Computed values

crystal, symmetry, case, functional, activation barrier for interstitial hydrogen migration in three dimensions [eV]
magnesite (MgCO3), R-3c, -, "r²SCAN+U (on a learned potential's structures, which DFT didn't relax again where its forces were small, with any size correction from that potential's own relaxations)", 0.929
tristrontium magnesium disilicate (Sr₃MgSi₂O₈), C2/c, -, "r²SCAN (on a learned potential's structures, which DFT didn't relax again where its forces were small, with any size correction from that potential's own relaxations)", 1.221
MgGaAlO4, P4122, -, "r²SCAN (on a learned potential's structures, which DFT didn't relax again where its forces were small, with any size correction from that potential's own relaxations)", 0.257
Ga2Ti2O7, P21/c, -, "r²SCAN (on a learned potential's structures, which DFT didn't relax again where its forces were small, with any size correction from that potential's own relaxations)", 1.189
yttrium indium oxide Y₃InO₆, Ia3̄, "ion: H, by: interstitial, directions: 3", "r²SCAN (on a learned potential's structures, which DFT didn't relax again where its forces were small, with any size correction from that potential's own relaxations)", 1.04
calcium magnesium orthosilicate olivine, -, -, "r²SCAN (on a learned potential's structures, which DFT didn't relax again where its forces were small, with any size correction from that potential's own relaxations)", 0.387